DFT results

PdGe2 [Pnnm] was studied in PET-OMat-S (machine-learned potential), where its volume equals 18.1 Å³ per atom.